According to DFT (r2SCAN), tetragonal BaTi$_{2}$Sb$_{2}$ (space group I4/mmm) has a cell volume per atom of 28.2 Å³ per atom.